First-principles data

| crystal | space group | method | magnetic moment [μB per atom] |
|---|---|---|---|
| K3Sr2NpSe6 | #12 | r2SCAN+rVV10 | 0.00 |